First-principles data

GGA-PBEsol run on Mg2Y3Au2AgIn (space group Cm, No. 8), Pd dopant on an Au site, 1 out of 6 finished: substitutional energy = 0.1 eV
HSE06 hybrid DFT run on Ta3WMo2, (100)-oriented slab, thickness: approx. 9 Å, indexing: ordered cell finished: workfunction = 4.9 eV
SCAN run on Nb2Ni3Si (space group R-3m, No. 166) finished: density of states within about 0.4 eV of the Fermi energy = 1.167 states/eV per atom
r2SCAN meta-GGA run on GaSF, neutral vacant Ga site in a sheet, vs. pure elements, 48 atoms/cell finished: E_f = 6.5 eV
vdW-DF-cx run on MnSb2 (111) surface (space group Pa-3, No. 205), 7.5 Å slab (remark: doubtful: it includes the strain energy of another functional's geometry) finished: surface energy = 0.9 J/m²
HISS run on Y5Ge3 (space group P63/mcm), Sc substituting for Ge, 8.33% Sc finished: density of states within about 0.4 eV of the Fermi energy = 0.496 states/eV per atom
HSE06 hybrid DFT run on SiS2, Ga dopant on a Si site in a sheet, doped with 6.25% gallium (remark: doubtful) finished: total magnetization of the cell = 1 μ_B
r2SCAN+D3(BJ)-ATM+SOC run on LaPtGeSi (space group P21/m, No. 11) finished: density of states within about 0.2 eV of the Fermi energy = 0.341 states/eV per atom
r2SCAN+SOC run on Sc2RuPd (space group P4/mmm, No. 123) finished: ΔEf = -0.9 eV per atom
optB88-vdW run on Cs2NaMnH6 (space group P-3m1, No. 164) finished: largest local spin magnetic moment μ_spin = 2.028 μ_B
r2SCAN meta-GGA run on Hf2Zr2CN (100) surface (space group Cmmm, No. 65), 7.5 Å slab finished: density of states within about 0.2 eV of the Fermi energy = 0.742 states/eV per atom
GGA-PBEsol run on Ti2V3C4 (space group C2/m, No. 12), Sn dopant on a vanadium site (6-fold site), 1 out of 9 finished: cell length a = 9.905 Å, cell parameter along the b axis = 2.970 Å, cell length c = 7.302 Å, mean dopant-site bond length (CN = 6) = 2.207 Å, relative change in volume per atom = 3.826 %
HSE06 hybrid DFT run on Heusler HfCo2Ga, neutral antisite Co on the Ga sublattice, cell size N_atoms = 32 finished: density of states within about 0.4 eV of the Fermi energy = 0.492 states/eV per atom, spin polarisation near the Fermi level = -17.49 %, total magnetization of the cell = 18.84 μ_B, largest local spin magnetic moment μ_spin = 2.252 μ_B
GGA-PBEsol run on CsAsH (space group C2/m) finished: hole effective mass mh* harmonically averaged over directions = 0.463 m_e, Voigt–Reuss–Hill shear modulus = 6.54 GPa, Young's modulus (Voigt–Reuss–Hill average) = 16.45 GPa, Hill-averaged Poisson ratio = 0.257, polycrystalline P-wave velocity = 2.177 km/s
GGA-PBEsol run on TiV2Si6 (space group C222), (001) surface, 12.8 Å film finished: surface energy = 2.5 J/m²
r2SCAN meta-GGA run on ordered In0.125Al0.875P0.25As0.75 (space group R3m, No. 160), neutral vacant Al site (site 1 of 7), cell size N_atoms = 48 finished: average outward movement of the atoms coordinating the defect site = -0.144 Å, largest displacement magnitude among host-lattice atoms = 0.155 Å
PET-OMat-S (machine-learned potential) run on Zr3FeCu (space group C2/m, No. 12) (remark: doubtful; without LO-TO splitting) finished: highest phonon wavenumber at q = 0 (without LO–TO splitting) = 260 cm⁻¹
DFT-LDA run on Mo2SeTe3, sheet (remark: doubtful) finished: workfunction = 4.6 eV
r2SCAN meta-GGA run on CaZn (11-20) surface (space group R-3m, No. 166), 4.3 Å slab finished: surface energy = 0.8 J/m²
DD-RSH-CAM run on Li5NbO5 (space group C2/c), neutral Nb-on-Li antisite (site 1 of 3), 44-atom cell finished: computed largest energy gap near the Fermi level = 3.106 eV, computed HOMO-LUMO gap = 2.607 eV, total magnetization of the cell = 2 μ_B, largest local spin magnetic moment μ_spin = 0.873 μ_B
GGA-PBEsol run on BaSrMnO4 (space group I4mm), La substituting for Sr, 1 in 4 finished: substitutional energy = -1.8 eV
GGA-PBEsol run on CoCu (100) surface (space group P4/nmm, No. 129), 3.6 Å slab finished: surface energy = 2.2 J/m²
r2SCAN+D3(BJ) run on AsPSe3 (space group C2/m, No. 12) finished: CBM effective mass = 0.17 m_e
WC run on Mg7In2 (space group P-31m), neutral O interstitial, 27-atom cell, In-rich (remark: doubtful: it includes the strain energy of another functional's geometry) finished: E_f = -4.6 eV